r²SCAN gives an O atom (bonded to 1 Ga and 3 Zn; 3.51 Å from the defect) at an O vacancy holding one H (charge -1; as H on metal; the missing O was bonded to 1 Ga and 2 Zn; nearest metals Zn at 1.3 Å, Zn at 2.0 Å, Ga at 2.7 Å, Ga at 3.2 Å and Ga at 3.4 Å) in amorphous ternary oxide containing gallium and zinc in a mole ratio of 1 to 2 (remark: such values missed their lab check; a learned potential made the glass; metals trap two of the electrons, and in HSE06 such forms are almost never as stable as charge +1) a ¹⁷O quadrupole coupling constant (C_Q) of -2.57 MHz and an asymmetry ηQ of the quadrupole coupling tensor of 0.60.

r2SCAN with semicore states predicts that an O atom (bonded to 3 Ga at 1.86 to 2.01 Å) in amorphous ternary oxide containing indium and gallium in a mole ratio of 1 to 5 (defect-free, quenched sample 7) (remark: such values missed their lab check; a learned potential made the glass) has a ¹⁷O quadrupole coupling constant (C_Q) of 6.60 MHz.

LAK on r2SCAN geometries gives an O atom (bonded to 1 Ga and 3 Zn; 3.61 Å from the defect) at an O vacancy (charge 0; the missing O was bonded to 1 Ga and 3 Zn; nearest metals Ga at 1.4 Å, Zn at 1.7 Å, Zn at 2.0 Å, Zn at 2.3 Å and Zn at 3.4 Å) in amorphous Ga-Zn oxide (Ga:Zn = 1:5) (remark: such values missed their lab check; a learned potential made the glass) a ¹⁷O quadrupole coupling constant (C_Q) of 1.52 MHz.

r2SCAN with semicore states predicts that an O atom (bonded to 4 In at 2.13 to 2.35 Å) in amorphous oxide with a metal composition of In:Ga:Zn = 3:2:1 (defect-free, quenched sample 4) (remark: such values missed their lab check; a learned potential made the glass) has a ¹⁷O quadrupole coupling constant (C_Q) of -1.67 MHz.

r²SCAN predicts that an O atom (bonded to 3 Ga; 3.72 Å from the defect) at interstitial H (charge -1; as a hydroxyl; nearest metals Ga at 2.5 Å, Zn at 2.5 Å, Ga at 2.5 Å, Ga at 2.7 Å and Ga at 2.8 Å) in amorphous Ga-Zn oxide (Ga:Zn = 2:1) (remark: such values missed their lab check; a learned potential made the glass; metals trap two of the electrons) has a ¹⁷O quadrupole coupling constant (C_Q) of 6.16 MHz and an asymmetry ηQ of the quadrupole coupling tensor of 0.29.

HSE06 on r2SCAN geometries gives an O atom (bonded to 1 In, 1 Ga and 1 Zn; 3.80 Å from the defect) at an O vacancy (charge +2; the missing O was bonded to 1 In and 2 Ga; nearest metals Ga at 2.0 Å, In at 2.4 Å, Ga at 3.0 Å, Ga at 3.1 Å and Ga at 3.2 Å) in amorphous oxide with a metal composition of In:Ga:Zn = 1:2:1 (remark: such values missed their lab check; a learned potential made the glass) a ¹⁷O quadrupole coupling constant (C_Q) of -4.96 MHz.

r²SCAN gives an O atom (bonded to 4 In; to 3 In without the defect; 3.95 Å from the defect) at interstitial H (charge -1; as a hydroxyl; nearest metals In at 2.5 Å, In at 2.6 Å, In at 2.6 Å, In at 2.7 Å and In at 3.0 Å) in a-In2O3 (remark: such values missed their lab check; a learned potential made the glass; it may ionize in a larger cell; metals trap two of the electrons, and in HSE06 such forms are almost never as stable as charge +1; includes a lasting rearrangement of the glass) a ¹⁷O quadrupole coupling constant (C_Q) of -3.35 MHz and an asymmetry ηQ of the quadrupole coupling tensor of 0.60.

LAK on r2SCAN geometries predicts that an O atom (bonded to 4 In at 2.11 to 2.22 Å) in amorphous In-Ga-Zn oxide (In:Ga:Zn = 2:1:3) (defect-free, quenched sample 7) (remark: such values missed their lab check; a learned potential made the glass) has a ¹⁷O quadrupole coupling constant (C_Q) of 1.99 MHz.

LAK on r2SCAN geometries gives an O atom (neighbours Ga at 1.85 Å (which has 4 O), In at 2.10 Å (5 O), In at 2.30 Å (5 O); 2.93 Å from the defect) at an O vacancy holding one H (charge -1; as H on metal; the missing O was bonded to 2 In and 2 Ga; nearest metals In at 1.9 Å, Ga at 2.1 Å, In at 2.2 Å, Ga at 2.3 Å and Ga at 3.4 Å) in amorphous ternary oxide containing indium and gallium in a mole ratio of 2 to 1 (remark: such values missed their lab check; a learned potential made the glass; it may ionize in a larger cell; metals trap two of the electrons, and in HSE06 such forms are almost never as stable as charge +1; includes a lasting rearrangement of the glass) a ¹⁷O quadrupole coupling constant (C_Q) of 4.59 MHz and an asymmetry ηQ of the quadrupole coupling tensor of 0.36.

HSE06 on r2SCAN geometries predicts that an O atom (bonded to 2 In and 2 Ga; 2.28 Å from the defect) at an O vacancy (charge +2; the missing O was bonded to 3 In and 1 Ga; nearest metals In at 2.2 Å, Ga at 2.2 Å, In at 2.3 Å, In at 2.5 Å and In at 3.3 Å) in amorphous ternary oxide containing indium and gallium in a mole ratio of 3 to 1 (remark: such values missed their lab check; a learned potential made the glass; the structure isn't a minimum in HSE06) has a ¹⁷O quadrupole coupling constant (C_Q) of 2.28 MHz.

HSE06 on r2SCAN geometries predicts that an O atom (bonded to 2 Ga and 1 Zn; 3.26 Å from the defect) at an O vacancy holding two H (charge +2; as one H on metal and a hydroxyl; the missing O was bonded to 2 In and 1 Ga; nearest metals Ga at 1.8 Å, In at 2.1 Å, In at 2.5 Å, Ga at 2.9 Å and Zn at 3.1 Å) in amorphous In-Ga-Zn oxide (In:Ga:Zn = 2:3:1) (remark: such values missed their lab check; a learned potential made the glass) has a ¹⁷O quadrupole coupling constant (C_Q) of 5.88 MHz.

LAK on r2SCAN geometries gives an O atom (bonded to 3 In; 3.58 Å from the defect) at an O vacancy holding two H (charge +2; as one H on metal and a hydroxyl; the missing O was bonded to 3 In and 1 Zn; nearest metals In at 2.1 Å, In at 2.2 Å, Zn at 2.7 Å, In at 2.7 Å and Zn at 2.9 Å) in amorphous oxide with a metal composition of In:Ga:Zn = 3:1:1 (remark: such values missed their lab check; a learned potential made the glass) a ¹⁷O quadrupole coupling constant (C_Q) of 2.14 MHz.

HSE06 on r2SCAN geometries gives an O atom (neighbours Ga at 2.02 Å (which has 5 O), In at 2.08 Å (5 O), In at 2.10 Å (5 O), Zn at 2.40 Å (5 O); 2.55 Å from the defect) at an O vacancy with one H 2.2 Å away (charge -1; as H on metal; the missing O was bonded to 1 In, 1 Ga and 1 Zn; the metals nearest to the vacant site are In at 1.6 Å, Ga at 1.7 Å, Zn at 2.5 Å, Zn at 2.7 Å and Ga at 3.7 Å) in amorphous InGaZnO4 (remark: such values missed their lab check; a learned potential made the glass; metals trap two of the electrons, and in HSE06 such forms are almost never as stable as charge +1) a ¹⁷O quadrupole coupling constant (C_Q) of 4.21 MHz and an asymmetry ηQ of the quadrupole coupling tensor of 0.04.

r²SCAN predicts that an O atom (bonded to 2 Ga and 1 Zn; 3.39 Å from the defect) at an O vacancy holding two H (charge 0; as two H on metals; the missing O was bonded to 3 Ga; nearest metals Ga at 1.7 Å, Ga at 1.9 Å, Ga at 2.3 Å, Ga at 3.3 Å and Ga at 3.4 Å) in amorphous ternary oxide containing gallium and zinc in a mole ratio of 5 to 1 (remark: such values missed their lab check; a learned potential made the glass) has a ¹⁷O quadrupole coupling constant (C_Q) of 5.65 MHz and an asymmetry ηQ of the quadrupole coupling tensor of 0.43.

HSE06 on r2SCAN geometries gives an O atom (bonded to 4 Zn; 3.75 Å from the defect) at an O vacancy (charge 0; the missing O was bonded to 3 Ga; nearest metals Ga at 1.5 Å, Ga at 1.9 Å, Ga at 2.1 Å, Zn at 3.2 Å and Zn at 3.6 Å) in amorphous ternary oxide containing gallium and zinc in a mole ratio of 1 to 1 (remark: such values missed their lab check; a learned potential made the glass; includes a lasting rearrangement of the glass) a ¹⁷O quadrupole coupling constant (C_Q) of 2.55 MHz.

HSE06 on r2SCAN geometries gives an O atom (bonded to 1 In and 2 Ga; 2.88 Å from the defect) at an O vacancy (charge +2; the missing O was bonded to 1 In, 1 Ga and 1 Zn; nearest metals Ga at 2.0 Å, Zn at 2.3 Å, In at 2.8 Å, Ga at 3.1 Å and Zn at 3.1 Å) in amorphous oxide with a metal composition of In:Ga:Zn = 1:4:1 (remark: such values missed their lab check; a learned potential made the glass; includes a lasting rearrangement of the glass) a ¹⁷O quadrupole coupling constant (C_Q) of 5.90 MHz.